Relaxed structures from a DFT study of cyclo[C(CH2)CCCHCH(O)] adsorbed on Ir(100)

They can include metastable forms and reference structures, such as a clean host or a free molecule. Learned potentials proposed many of the starting structures, and made any amorphous part.

A slab (C6H4Ir80O), relaxed in rev-vdW-DF2 with the first 48 atoms held:
91
Lattice="10.9144 0 0 0 10.9144 0 0 0 25" pbc="T T F"
Ir 0 0 6
Ir 2.729 0 6
Ir 5.457 0 6
Ir 8.186 0 6
Ir 0 2.729 6
Ir 2.729 2.729 6
Ir 5.457 2.729 6
Ir 8.186 2.729 6
Ir 0 5.457 6
Ir 2.729 5.457 6
Ir 5.457 5.457 6
Ir 8.186 5.457 6
Ir 0 8.186 6
Ir 2.729 8.186 6
Ir 5.457 8.186 6
Ir 8.186 8.186 6
Ir 1.364 1.364 7.929
Ir 4.093 1.364 7.929
Ir 6.822 1.364 7.929
Ir 9.55 1.364 7.929
Ir 1.364 4.093 7.929
Ir 4.093 4.093 7.929
Ir 6.822 4.093 7.929
Ir 9.55 4.093 7.929
Ir 1.364 6.822 7.929
Ir 4.093 6.822 7.929
Ir 6.822 6.822 7.929
Ir 9.55 6.822 7.929
Ir 1.364 9.55 7.929
Ir 4.093 9.55 7.929
Ir 6.822 9.55 7.929
Ir 9.55 9.55 7.929
Ir 0 0 9.859
Ir 2.729 0 9.859
Ir 5.457 0 9.859
Ir 8.186 0 9.859
Ir 0 2.729 9.859
Ir 2.729 2.729 9.859
Ir 5.457 2.729 9.859
Ir 8.186 2.729 9.859
Ir 0 5.457 9.859
Ir 2.729 5.457 9.859
Ir 5.457 5.457 9.859
Ir 8.186 5.457 9.859
Ir 0 8.186 9.859
Ir 2.729 8.186 9.859
Ir 5.457 8.186 9.859
Ir 8.186 8.186 9.859
Ir 4.104 1.339 11.794
Ir 1.359 1.37 11.828
Ir 6.83 1.37 11.808
Ir 9.56 1.386 11.832
Ir 1.345 4.073 11.804
Ir 4.123 4.061 11.792
Ir 6.82 4.101 11.838
Ir 9.543 4.089 11.835
Ir 1.354 6.846 11.793
Ir 4.106 6.843 11.796
Ir 6.81 6.816 11.829
Ir 9.545 6.827 11.812
Ir 6.809 9.552 11.809
Ir 9.556 9.567 11.818
Ir 1.371 9.55 11.851
Ir 4.059 9.526 11.863
Ir 2.758 5.482 13.521
Ir 8.18 0.006 13.639
Ir 5.473 2.698 13.634
Ir 5.471 8.196 13.649
Ir 8.165 8.196 13.634
Ir 10.86 8.225 13.643
Ir 5.464 10.913 13.638
Ir 2.731 0.018 13.655
Ir 10.908 0.036 13.651
Ir 2.781 2.634 13.719
Ir 8.18 2.729 13.652
Ir 5.412 5.453 13.724
Ir 8.179 5.469 13.651
Ir 10.903 5.551 13.695
Ir 0.009 2.784 13.805
Ir 2.692 8.133 13.77
C 2.313 4.037 15.075
C 0.856 4.17 15.152
C 2.981 5.224 15.593
O 2.049 7.543 15.629
C 4.453 5.375 15.727
C 0.55 5.467 15.758
C 1.898 6.207 16.117
H 4.938 4.492 16.169
H 4.741 6.305 16.233
H 10.596 5.658 16.393
H 1.955 6.311 17.219

A slab (C6H4Ir80O), relaxed in rev-vdW-DF2 with the first 48 atoms held:
91
Lattice="10.9144 0 0 0 10.9144 0 0 0 25" pbc="T T F"
Ir 0 0 6
Ir 2.729 0 6
Ir 5.457 0 6
Ir 8.186 0 6
Ir 0 2.729 6
Ir 2.729 2.729 6
Ir 5.457 2.729 6
Ir 8.186 2.729 6
Ir 0 5.457 6
Ir 2.729 5.457 6
Ir 5.457 5.457 6
Ir 8.186 5.457 6
Ir 0 8.186 6
Ir 2.729 8.186 6
Ir 5.457 8.186 6
Ir 8.186 8.186 6
Ir 1.364 1.364 7.929
Ir 4.093 1.364 7.929
Ir 6.822 1.364 7.929
Ir 9.55 1.364 7.929
Ir 1.364 4.093 7.929
Ir 4.093 4.093 7.929
Ir 6.822 4.093 7.929
Ir 9.55 4.093 7.929
Ir 1.364 6.822 7.929
Ir 4.093 6.822 7.929
Ir 6.822 6.822 7.929
Ir 9.55 6.822 7.929
Ir 1.364 9.55 7.929
Ir 4.093 9.55 7.929
Ir 6.822 9.55 7.929
Ir 9.55 9.55 7.929
Ir 0 0 9.859
Ir 2.729 0 9.859
Ir 5.457 0 9.859
Ir 8.186 0 9.859
Ir 0 2.729 9.859
Ir 2.729 2.729 9.859
Ir 5.457 2.729 9.859
Ir 8.186 2.729 9.859
Ir 0 5.457 9.859
Ir 2.729 5.457 9.859
Ir 5.457 5.457 9.859
Ir 8.186 5.457 9.859
Ir 0 8.186 9.859
Ir 2.729 8.186 9.859
Ir 5.457 8.186 9.859
Ir 8.186 8.186 9.859
Ir 4.067 1.378 11.788
Ir 6.85 1.395 11.792
Ir 9.568 1.373 11.8
Ir 1.363 4.091 11.81
Ir 4.097 4.08 11.828
Ir 6.813 4.084 11.84
Ir 9.546 4.099 11.811
Ir 4.083 6.819 11.818
Ir 6.833 6.802 11.823
Ir 9.541 6.827 11.829
Ir 1.355 9.548 11.842
Ir 4.07 9.537 11.787
Ir 6.844 9.528 11.803
Ir 9.539 9.547 11.832
Ir 1.378 1.335 11.851
Ir 1.367 6.844 11.851
Ir 5.424 0.018 13.511
Ir 2.714 2.739 13.644
Ir 8.21 2.74 13.64
Ir 10.912 2.737 13.639
Ir 2.725 5.434 13.643
Ir 5.449 5.444 13.647
Ir 8.188 5.448 13.65
Ir 10.909 5.451 13.643
Ir 2.759 0.025 13.728
Ir 8.255 0.05 13.735
Ir 10.894 0.004 13.65
Ir 5.449 2.671 13.735
Ir 5.396 8.149 13.666
Ir 2.718 8.162 13.699
Ir 10.879 8.186 13.657
Ir 8.154 8.184 13.794
C 6.77 8.981 15.147
C 6.839 10.441 15.078
O 3.326 9.865 15.445
C 5.601 0.133 15.578
C 5.43 1.605 15.725
C 5.489 8.613 15.745
C 4.657 9.894 16.057
H 4.483 1.889 16.199
H 6.3 2.091 16.19
H 5.325 7.725 16.358
H 4.45 9.974 17.14

A slab (C6H4Ir80O), relaxed in rev-vdW-DF2 with the first 48 atoms held:
91
Lattice="10.9144 0 0 0 10.9144 0 0 0 25" pbc="T T F"
Ir 0 0 6
Ir 2.729 0 6
Ir 5.457 0 6
Ir 8.186 0 6
Ir 0 2.729 6
Ir 2.729 2.729 6
Ir 5.457 2.729 6
Ir 8.186 2.729 6
Ir 0 5.457 6
Ir 2.729 5.457 6
Ir 5.457 5.457 6
Ir 8.186 5.457 6
Ir 0 8.186 6
Ir 2.729 8.186 6
Ir 5.457 8.186 6
Ir 8.186 8.186 6
Ir 1.364 1.364 7.929
Ir 4.093 1.364 7.929
Ir 6.822 1.364 7.929
Ir 9.55 1.364 7.929
Ir 1.364 4.093 7.929
Ir 4.093 4.093 7.929
Ir 6.822 4.093 7.929
Ir 9.55 4.093 7.929
Ir 1.364 6.822 7.929
Ir 4.093 6.822 7.929
Ir 6.822 6.822 7.929
Ir 9.55 6.822 7.929
Ir 1.364 9.55 7.929
Ir 4.093 9.55 7.929
Ir 6.822 9.55 7.929
Ir 9.55 9.55 7.929
Ir 0 0 9.859
Ir 2.729 0 9.859
Ir 5.457 0 9.859
Ir 8.186 0 9.859
Ir 0 2.729 9.859
Ir 2.729 2.729 9.859
Ir 5.457 2.729 9.859
Ir 8.186 2.729 9.859
Ir 0 5.457 9.859
Ir 2.729 5.457 9.859
Ir 5.457 5.457 9.859
Ir 8.186 5.457 9.859
Ir 0 8.186 9.859
Ir 2.729 8.186 9.859
Ir 5.457 8.186 9.859
Ir 8.186 8.186 9.859
Ir 1.396 1.342 11.788
Ir 9.525 1.31 11.782
Ir 4.09 1.384 11.837
Ir 1.38 4.111 11.802
Ir 4.081 4.087 11.835
Ir 9.515 4.098 11.806
Ir 1.372 6.816 11.808
Ir 4.099 6.817 11.805
Ir 6.824 6.832 11.805
Ir 9.565 6.818 11.813
Ir 1.374 9.536 11.809
Ir 9.556 9.547 11.831
Ir 4.108 9.555 11.801
Ir 6.834 1.389 11.873
Ir 6.824 4.079 11.857
Ir 6.851 9.59 11.851
Ir 10.854 2.646 13.486
Ir 5.452 0.007 13.645
Ir 2.745 5.48 13.647
Ir 5.447 5.474 13.641
Ir 8.17 5.532 13.631
Ir 0.017 8.15 13.64
Ir 2.749 8.182 13.627
Ir 5.459 8.19 13.636
Ir 8.191 8.184 13.638
Ir 2.771 10.894 13.631
Ir 5.404 2.741 13.677
Ir 0.031 5.505 13.749
Ir 0.057 10.856 13.677
Ir 8.218 10.867 13.748
Ir 2.639 2.761 13.826
Ir 8.202 2.923 13.884
C 10.866 4 15.134
C 0.957 2.883 15.25
O 8.486 1.442 15.332
C 0.129 1.686 15.598
C 9.518 3.537 15.611
C 0.571 0.316 15.729
H 1.64 0.174 15.944
C 9.624 2.076 16.041
H 8.916 4.216 16.226
H 10.847 10.581 16.34
H 9.465 1.851 17.111
